DFT results

formula  space group  case  functional  remark  surface formation energy [J m-2]
(11-20) W2Al surface  P-3m1  13.3 Å slab  SevenNet-l3i5 (machine-learned potential)  -  2.52
CdGePAs  Cc  (010) surface, 4.1 Å film  DFT-HSE06  -  0.49
TiTa  P4/nmm  (001) surface, 6.4 Å film  DFT-r2SCAN  -  1.55
(101) UBiTe surface  P4/nmm  7.8 Å slab  DFT-PBEsol  -  0.76
(101) CoPt5 surface  P4/mmm  10.6 Å slab  DFT-r2SCAN  doubtful: it includes the strain energy of another functional's geometry  1.92
(10-10) La3RhAl3Sn2 surface  P-62m  6.4 Å slab  DFT-HSE06  doubtful: it includes the strain energy of another functional's geometry  0.92
(110) MgZrNi2Bi2 surface  I-42d  8.7 Å slab  DFT-r2SCAN  -  1.23
(001) Nb2VC2 surface  C2/m  5.5 Å slab  DFT-HSE06  doubtful: it includes the strain energy of another functional's geometry  2.76
RbCuC2  P4/mmm  (110) surface, 12.6 Å film  optB88-vdW  doubtful: it includes the strain energy of another functional's geometry  0.27
(110) NbWMo2 surface  F-43m  9.0 Å slab  DFT-r2SCAN  -  3.01
(11-20) CsPo surface  P6_3/mmc  6.2 Å slab  HSEsol  doubtful: it includes the strain energy of another functional's geometry  0.18
(11-20) TiNb2Ru3 surface  P-3m1  8.8 Å slab  DFT-PBEsol  -  2.23
(0001) Sr3RhN3 surface  P6_3/m  5.3 Å slab  r2SCAN+SOC  -  0.74
(010) Na2PtS2 surface  Immm  6.6 Å slab  rev-vdW-DF2  doubtful: it includes the strain energy of another functional's geometry  0.42
(11-20) Nb2Ru surface  P-3m1  6.7 Å slab  DFT-r2SCAN  -  2.54
(001) Mg2GeSi2O8 surface  C2/m  15.2 Å slab  MS1  doubtful: it includes the strain energy of another functional's geometry  1.58